First-principles data

## Ni₂GaAs (nickel gallium arsenide) (space group P2₁/c, monoclinic), (100) surface, spin-restricted
DFT (r2SCAN) results
surface formation energy: 1.3 J/m^2